Calculated properties

harmonic transition-state theory on rev-vdW-DF2 run on dissociation of adsorbed CH3CH into adsorbed CH2CH and H on Rh(211) (remark: this method missed its lab check on barriers) finished: log10 of the forward rate constant in s⁻¹ at 200 °C = 9.9, log10 of the forward rate constant in s⁻¹ at 300 °C = 10.3, log10 of the forward rate constant in s⁻¹ at 400 °C = 10.7, base-10 logarithm of the per-site reverse rate constant in s⁻¹ at 300 °C and unit coverages = 7.8
transition-state theory on r2SCAN+rVV10 run on clean Ru(0001) surface, reaction C6H17N2Si* + H2O → SiMe2(NMe2)2 + OH* at a full inhibitor layer of bis(dimethylamino)dimethylsilane (bound by SiMe2(NMe2)2 → SiC6H17N2* + ½ H2; 1.9 per nm²), cell footprint 1.57 nm², gas pressure set to 10 Pa (remark: this method missed its lab check on layers' densities and losses; the reference surface relaxed to a lower form) finished: Arrhenius activation energy for reaction from the adsorbed state (250 °C) = 0.69 eV, log10 of the forward prefactor in s⁻¹ at 250 °C, with the adsorbed state as the initial state = 11.5, log10 of the rate constant from the adsorbed state in s⁻¹ at 250 °C = 4.9, log k_b (base 10, backward reaction, s⁻¹) at 250 °C = 7.0, Arrhenius activation energy for desorption of the gaseous product at 250 °C = 0.92 eV, log10 of the pre-exponential factor for product desorption in s⁻¹ at 250 °C = 19.9
r2SCAN + transition-state theory run on interstitial H in amorphous In-Ga-Zn oxide (In:Ga:Zn = 10:1:1), 177-atom sample no. 7 (remark: a learned potential made the glass; the activation energy is too high, to judge by measurements) finished: E_a of defect diffusion in charge state +1, 100–400 °C = 1.22 eV, log10 of the pre-exponential factor of the diffusion coefficient in cm²/s, q = +1, from 100 to 400 °C = -0.9
optB88-vdW//rev-vdW-DF2 run on splitting of SiFCH3* into co-products CH3* and SiF* on the (111) face of iridium (remark: not checked against measurements) finished: reaction energy for separately adsorbed reactants and products = -0.09 eV
r2SCAN run on Ga-doped wurtzite ZnO with Ga on 8.33% of cation sites and charge-compensating vacancies on 4.17% of cation sites, zero pressure, one Zn42Ga4O48 SQS, single-domain state (remark: the same calculation in r2SCAN+rVV10 missed its lab check) finished: d33 piezoelectric coefficient = 12.5 pm/V, d31 piezoelectric coefficient = -6.0 pm/V, d15 piezoelectric coefficient = -12.6 pm/V, effective piezoelectric coefficient d33,f of a clamped film along c = 6.47 pm/V
r2SCAN + T-matrix and Boltzmann transport run on alpha-Al2O3 [R-3c], Fe on Al's site, charge +2, 3 unpaired electrons, no free-carrier scattering, 1e20 defects/cm³ (remark: this method missed its lab check on dopants that give free carriers; the defect's scattering is probably a little low; leaves out scattering by the defect's spin or reorientation) finished: mode-averaged phonon-defect scattering rate at 2 THz with only the interatomic force constants (IFCs) perturbed = 0.29 ns⁻¹, mode-averaged phonon-defect scattering rate at 3 THz with only the interatomic force constants (IFCs) perturbed = 1.5 ns⁻¹, mode-averaged phonon-defect scattering rate at 4 THz with only the interatomic force constants (IFCs) perturbed = 5.2 ns⁻¹, mode-averaged phonon-defect scattering rate at 6 THz with only the interatomic force constants (IFCs) perturbed = 45 ns⁻¹, mode-averaged phonon-defect scattering rate at 8 THz with only the interatomic force constants (IFCs) perturbed = 88 ns⁻¹, mode-averaged phonon-defect scattering rate at 12 THz with only the interatomic force constants (IFCs) perturbed = 120 ns⁻¹
PBEsol ΔSCF on r2SCAN+rVV10 geometries run on bare monoclinic HfO2(001), C atom (bonded to 3 H and C) of intact adsorbed EtSH, coverage 0.95 per nm² (remark: its lab check passed, but had no case like this; the surface is metastable, as it has a lower form; at best metastable, as a reacted form is lower) finished: carbon 1s ionisation energy referred to the adsorbate-free surface's vacuum level after calibration against a single measured line = 290.68 eV
r2SCAN+rVV10 run on β-ZrF4(-111), reaction Zr* + F* + Ga(NMe2)3(g) → Zr(NMe2)* + GaF(NMe2)2(g) at a top Zr atom (originally bonded to 6 F), 1.80 nm² cell (remark: not checked against measurements) finished: reaction energy for uptake of the ligand = 0.05 eV
ωB97M-V//ωB97X-D3(BJ) run on gas-phase dissociative electron attachment e⁻ + HfCpCl2 → HfCpCl + Cl⁻ (remark: not checked against measurements; a ground state's spin is unsure; spin-contaminated) finished: E_th (thermochemical, 0 K) = 1.59 eV
ωB97X-D3(BJ) run on gaseous HfCpMe⁺, doublet, cation of: (cyclopentadienyl)(methyl)hafnium finished: Hirshfeld charge on Hf = 0.86 e, q_Hirshfeld(Cp) = 0.23 e, Hirshfeld charge of the methyl ligand = -0.09 e, spin population (Hirshfeld) of the hafnium atom = 0.87, sum of Hirshfeld atomic spin populations over the Cp ligand = 0.11, methyl Hirshfeld spin population = 0.02
PBEsol on r2SCAN+rVV10 geometries run on zero-bias MIM junction of FE HfO2(111) (Pca2_1) with Ru(0001) on both sides, 6 cation planes thick, hcp Ru strained to fit the film, abrupt single-domain model, polarization counted from cubic fluorite, polarized from bottom to top, with one O vacancy in the outermost layer at the top interface, one per 45 Å², neutral cell (remark: not checked against measurements) finished: defect formation energy of the vacancy (chemical potential from O2 at 0 K, no correction applied) = 3.83 eV
rev-vdW-DF2 run on Cu(hfac)2 adsorbed on Al-terminated θ-CuAl2(001) precovered with 3.8 C2H5 per nm², 1.83 nm² cell, hfac: hexafluoroacetylacetonate (remark: the surface itself rearranges) finished: shortest Cu_ads–Cu_surf distance = 2.38 angstrom, minimum adsorbate–surface Cu–Al distance = 2.47 angstrom, minimum adsorbate–surface O–Al distance = 1.78 angstrom, minimum adsorbate–surface C–Al distance = 2.12 angstrom, minimum adsorbate–surface F–Al distance = 2.15 angstrom, maximum Cu–O bond distance in the adsorbate = 2.19 angstrom
RPBE//rev-vdW-DF2 run on CH3CH2CH3(ads) on Si-terminated TiSi2(111), C54 phase (remark: the same calculation in rev-vdW-DF2 missed its lab check) finished: adsorbate binding energy (negative = attractive) = 0.16 eV, formation energy referenced to gas-phase CH4 and H2 = 1.76 eV
HSE06 on r2SCAN+rVV10 geometries run on tetragonal (P42/nmc) Hf0.5Zr0.5O2 with Ge on 6.25% of the cation sites, clamped to the polar phase's (111) plane at -2% biaxial strain, in its own lowest orientation, one quasi-random Hf15Zr15Ge2O64 cell (remark: not checked against measurements; the tetragonal cell is distorted, and is tetragonal only on average) finished: energy of the highest filled state with respect to the polar Pca2_1 film's, with the anions as the alignment reference = -0.05 eV, conduction-band-minimum shift from the polar Pca21 film's value, anion-aligned = 0.15 eV
ωB97M-V//ωB97X-D3(BJ) run on gaseous OsOCl4, name: tetrachlorooxoosmium finished: multiplicity of the electronic ground state = 1
scalar-relativistic r2SCAN run on isolated neutral Ge–In atom pair, lowest-energy spin-unrestricted solution found finished: net unpaired electron count at an internuclear distance of 1.5 Å = 1, net unpaired electron count at an internuclear distance of 1.6 Å = 1, net unpaired electron count at an internuclear distance of 1.8 Å = 1, net unpaired electron count at an internuclear distance of 2 Å = 3, net unpaired electron count at an internuclear distance of 2.2 Å = 3, net unpaired electron count at an internuclear distance of 2.4 Å = 3
a collision-limit estimate on CCSD(T)//PBE0-D3(BJ) run on gas-phase reaction GeCl3(Me-amd) → GeCl3 + Me-amd, Me-amd: N,N'-dimethylacetamidinato (remark: not checked against measurements; the program warned about an electronic state) finished: log10 k_∞ (s⁻¹), upper bound, 200 °C = -18.5, log10 k_∞ (s⁻¹), upper bound, 300 °C = -11.8, log10 k_∞ (s⁻¹), upper bound, 400 °C = -7.0
PBE0-D3(BJ)//ωB97X-D3(BJ) run on the gas-phase dissociative ionization e⁻ + Nb(vinyl)Cl4 → Nb(vinyl)Cl3 + Cl⁺ + 2 e⁻ (remark: not checked against measurements) finished: E_th (thermochemical, 0 K) = 16.08 eV
detailed balance with unit sticking on optB88-vdW//rev-vdW-DF2 run on MoBr4 on a tetragonal MoSi2(110) surface terminated by both Mo and Si atoms (remark: the same calculation in rev-vdW-DF2 missed its lab check on binding energies) finished: log10 of the thermal desorption rate constant k_des in s⁻¹ at 200 °C = -37.3, log10 of the thermal desorption rate constant k_des in s⁻¹ at 300 °C = -27.6, log10 of the thermal desorption rate constant k_des in s⁻¹ at 400 °C = -20.8
r2SCAN+rVV10 run on fluorinated w-ZnO(10-10) (11.9 F/nm²), ligand transfer F* + BCl3 → Cl* + BFCl2, which hands Cl to a top Zn atom (originally bonded to 4 F and 1 O), cell area 1.34 nm² (remark: the surface is metastable, as it has a lower form) finished: zero-point correction to the adsorption energy before reaction = 0.03 eV, ZPVE correction to ΔE_rxn (separated products relative to separated reactants) = 0.02 eV
r2SCAN+rVV10 run on single Na adatom on freestanding monolayer graphene with a divacancy edged by 4 alternating N and O dopants, at the site where it adsorbs finished: net Bader charge of Na = 0.90 e, site-projected moment of Na (Hirshfeld scheme) = 0.00 μ_B, total magnetization = 0 μ_B, shortest sodium–nitrogen distance = 2.26 angstrom, shortest sodium–oxygen distance = 2.28 angstrom
r2SCAN run on amorphous multicomponent oxide with In, Ga and Zn cations in a mole ratio of 1:1:2, O atom (bonded to 2 Ga and 1 Zn; 3.23 Å from the defect) at interstitial H (charge +1; as a hydroxyl; nearest metals Ga at 2.5 Å, Zn at 2.6 Å, Zn at 2.6 Å, Ga at 2.7 Å and In at 2.7 Å) (remark: such values missed their lab check; a learned potential made the glass) finished: ¹⁷O C_Q = 4.69 MHz, quadrupolar asymmetry = 0.56
LDA on r2SCAN+rVV10 geometries run on wurtzite GaN with Zr replacing Ga at the 180° domain wall on (10-10), IDB* zigzag inversion boundary, net charge +1 on the defect, defect density on the wall 1 per 99 Å², wall moving as a whole flat front (remark: not checked against measurements) finished: total barrier to moving the same area of domain wall with no defect present = 3.459 eV
HSE06-D3(BJ)//r2SCAN+rVV10 run on a-SiO2 with a surface OH coverage of 4.1 per nm², reaction O-H* + MoO2Cl2 → O-MoO2Cl* + HCl at a full inhibitor layer of benzotriazole (bound by benzotriazole + OH* → C6H4N3* + H2O; 2.1 per nm²), less one molecule per cell,, supercell area of 1.45 nm² (remark: not checked against measurements; one patch of a glass that a learned potential made; the reference layer relaxed to a lower form; the slab has a lower form) finished: E_TS − E(separated reactants) = 0.20 eV, activation barrier from the adsorbed state = 1.03 eV, ΔE, separated reactants → adsorbed products = -0.18 eV, overall energy change of reaction from isolated reactants to isolated products = 0.14 eV
LAK on r2SCAN geometries run on amorphous In-Ga-Zn oxide (In:Ga:Zn = 1:1:4), O atom (neighbours Ga at 1.83 Å (which has 4 O), Zn at 1.95 Å (4 O), Zn at 2.11 Å (5 O); 2.41 Å from the defect) with the most spin in its sphere at interstitial H (charge 0; as H on metal; nearest metals Zn at 1.7 Å, Zn at 1.8 Å, Ga at 3.1 Å, Ga at 3.2 Å and Zn at 3.7 Å) (remark: a learned potential made the glass; the structure isn't a minimum in HSE06; this form is never the stable one in HSE06) finished: isotropic component of the ¹⁷O hyperfine tensor = -44.0 MHz, smallest-magnitude principal value of the ¹⁷O hyperfine tensor = -11.0 MHz, intermediate-magnitude ¹⁷O A-tensor principal component = -12.0 MHz, ¹⁷O hyperfine principal value (largest in magnitude) = -110 MHz
rev-vdW-DF2 run on CH3OH adsorbed on Ni/Si-terminated NiSi(111) finished: minimum adsorbate–surface O–Si distance = 1.92 angstrom, maximum C–H bond distance in the adsorbate = 1.10 angstrom, internal C-O bond length of the adsorbate = 1.47 angstrom, internal O-H bond length of the adsorbate = 0.99 angstrom
one-shot HSE06 on r2SCAN+rVV10 orbitals and geometries run on a free-standing (001) film of 6 cation layers cut from rutile (P42/mnm) GeO2, bare (remark: not checked against measurements) finished: E_surf (mean of both faces) = 2.1 J/m^2, energy relative to bulk rutile (P42/mnm) = 848.7 meV per cation
r2SCAN run on amorphous InGaZnO4 quenched at 270 K/ps, O atom (bonded to 1 In and 2 Ga; 3.98 Å from the defect) at interstitial H (charge -1; as a hydroxyl; nearest metals Zn at 2.1 Å, Ga at 2.3 Å, Ga at 2.5 Å, In at 2.9 Å and In at 3.2 Å) (remark: such values missed their lab check; a learned potential made the glass; metals trap two of the electrons, and in HSE06 such forms are almost never as stable as charge +1; includes a lasting rearrangement of the glass; the sign means little, as η is near 1) finished: ¹⁷O C_Q = -4.11 MHz, quadrupolar asymmetry = 0.92
RPBE//r2SCAN+rVV10 run on Si(100)-(2×1) surface with every surface dimer terminated by one Cl per atom, etch step (*Si)2(*SiCl)Si• + IF5(g) → (*Si)2(*SiCl)SiF + IF4(g) (the dangling bond taking F from IF5), cell area 1.18 nm² (remark: not checked against measurements; its electronic state is in doubt) finished: ΔE from separated reactants to adsorbed products, prior to desorption = -1.85 eV, desorption energy of the product molecule = -0.09 eV
ωB97M-V//ωB97X-D3(BJ) run on gas-phase dissociative electron attachment e⁻ + ZnMe(O2CH) → ZnMe + O2CH⁻ (remark: not checked against measurements) finished: E_th (thermochemical, 0 K) = 1.18 eV
ωB97M-V//ωB97X-D3(BJ) run on unimolecular decomposition of MoO(NH2)2(g) to Mo(NH2)2(g) and O(g) (remark: not checked against measurements; a ground state's spin is unsure) finished: bond strength (BDE, 0 K) = 6.53 eV
r2SCAN+rVV10 run on polar orthorhombic (Pca21) HfO2 with Al on 6.25% of the cation sites and compensating vacancies on 1.56% of the O sites, stress-free, one quasi-random Hf30Al2O63 cell, single domain, axis 1 the long one and 3 along the polarization as counted from fluorite (remark: not checked against measurements) finished: elastic modulus C11 = 337 GPa, elastic modulus C22 = 400 GPa, elastic modulus C33 = 407 GPa, elastic modulus C23 = 133 GPa, elastic modulus C13 = 97 GPa, elastic modulus C12 = 131 GPa